According to GW (G0W0 from PBEsol), ZnSiN2 in R3m has a theoretical min. direct gap of 1.794 eV.
At the revPBE level, Si3N4 in Fd-3m (with the lattice vectors of Ge3N4) shows a theoretical min. direct gap of 2.664 eV. As measured, unstrained Si3N4 (γ, spinel, Fd-3m) has a band gap of 5.05 eV (direct).